Calculated properties

Fe3GaAl2 (Pmmm) | r²SCAN | bulk modulus 137 GPa
orthorhombic PdIrLa₂Ge₄ (Amm2, #38) | r²SCAN | bulk modulus 105 GPa